DFT results

Q: What does DD-RSH-CAM give for zinc incorporated on the magnesium sublattice (ZnMg) in MgBeSn2P4 (space group I-4, No. 82) (1 in 4)?
A: The calculated widest band gap in the vicinity of the Fermi level is 1.880 eV and the calculated E_LUMO − E_HOMO is 1.880 eV.

Task: estimate the r2SCAN meta-GGA result for a neutral vacancy on the platinum sublattice (VPt) in Mn2PtNi5 (space group Pbam, No. 55) (32-atom cell, from the pure elements).
Answer: defect formation energy 2.76 eV

Q: What does r2SCAN meta-GGA give for the (001) surface plane of YVGe (space group P4/nmm, No. 129) (7.6 Å film) (remark: doubtful)?
A: The net magnetic moment μ is 0.02 μB/atom.

Q: What does optB86b-vdW give for the (100) surface plane of IrCu8 (space group I4/mmm, No. 139) (7.6 Å film) (remark: doubtful: it includes the strain energy of another functional's geometry)?
A: The specific surface energy is 1.91 J/m².

Q: What does r2SCAN+SOC give for silicon incorporated on the gallium sublattice (SiGa) in Rh7Ga (space group Fm-3m, No. 225) (1 in 4)?
A: The electronic DOS in a window of about ±0.4 eV centered on the Fermi energy is 0.984 states/eV per atom.

Task: estimate the HSE06 hybrid DFT result for the (010) surface of Ti2TaNb3 (space group P-1) (16.0 Å film).
Answer: electronic DOS in a window of about ±0.2 eV centered on the Fermi energy 0.980 states/eV per atom

Q: What does OFR2 give for the (101) surface of Ti5ZnSb2 (space group I4/mcm) (11.4 Å film)?
A: The work function Φ is 3.73 eV.

Q: What does SCAN+rVV10 give for P substituting for S in CsAu3S2 (space group P-3m1) (1 in 12)?
A: The calculated widest band gap in the vicinity of the Fermi level is 1.365 eV and the calculated E_LUMO − E_HOMO is 0.863 eV.

Q: What does BEEF-vdW give for CoNi (space group P-6m2, No. 187)?
A: The calculated band-gap energy is 0.00 eV.

Q: What does r2SCAN meta-GGA give for a neutral La vacancy (site 1 of 4) in H-type La2Si2O7 (space group P-1) (44-atom cell)?
A: The net μ_spin per cell is 3 μ_B and the maximum local spin moment is 0.577 μ_B.

Task: estimate the HSE06 hybrid DFT result for a neutral vacancy on the selenium sublattice (VSe) (site 2 of 5) in TaW3Se5Te3 (space group P3m1, No. 156) (48-atom cell, from the pure elements) (remark: doubtful: it includes the strain energy of another functional's geometry).
Answer: defect formation energy 3.69 eV

Task: estimate the PET-OMAD-S (machine-learned potential) result for MgSc2Zn (space group P4/mmm, No. 123) (remark: without LO-TO splitting).
Answer: highest phonon wavenumber at q = 0 (without LO–TO splitting) 250 cm-1

Task: estimate the HSE06 hybrid DFT result for Co substituting for Hg in Cu2HgSiS4 (space group Pmn21) (1 in 4).
Answer: lattice parameter along the a axis 7.556 Å, unit-cell parameter b 6.504 Å, c-axis length 6.252 Å, average distance from the impurity site to the 4 nearest atoms 2.372 Å and relative variation of the volume per atom -1.748 %

Task: estimate the r2SCAN meta-GGA result for a (10-10)-cut slab of Ba2TiMnSe6 (about 12 Å thick, with S for the outermost Se).
Answer: electronic DOS in a window of about ±0.2 eV centered on the Fermi energy 0.195 states/eV per atom, electron spin polarization in an energy window around E_F 11.90 % and maximum local spin moment 3.108 μ_B

Task: estimate the DFT (PBEsol) result for Sr3CaS4 (space group Cmmm).
Answer: E_f -2.20 eV per atom

Q: What does DFT (PBEsol) give for the (100) surface plane of Fe2Co2Ni (space group I4mm, No. 107) (6.1 Å film)?
A: The net magnetic moment μ is 1.89 μB/atom.